Within r²SCAN, RhAuCd₂ (P4/mmm) is found to have a density of 12.61 g/cm3, a cohesive energy per atom of 2.99 eV per atom and a D(EF) of 0.205 per eV per atom.
Within derived from HSE06, and from a hydrogen-like model (on r²SCAN's band mass), and from the study of a defect (r²SCAN, against HSE06's band edges), In on Cd's site in LiCu4Cd10Ga5S20 (P2) is found to have a formation energy of the donor in its ionized state for EF at the bottom of the conduction band of -0.41 eV.
Pb2O3 (P21/c) was studied in r²SCAN, where its ion-clamped dielectric constant (r²SCAN) equals 6.52.
The (110) surface of YPd4Cu6Au2 (Immm) was studied in r²SCAN, where its surface energy γ equals 1.46 J m⁻².
Ni2Cu5Sn6Bi2 (P-3m1) was studied in r²SCAN, where its density equals 8.89 g/cm3, its cohesive energy per atom equals 3.54 eV per atom and its D(EF) equals 0.34 per eV per atom.
Within r²SCAN, Ba₂PbMoO₆ (Cmc2₁) is found to have a net magnetization of 0.00 μB per atom.
CsB₃H (I4/mmm) was studied in PBEsol, where its average volume per atom equals 14.9 Å^3/atom.
Within r²SCAN, HfRh₂Pt₆ (P3̄1m) is found to have a formation energy per atom of -0.44 eV per atom.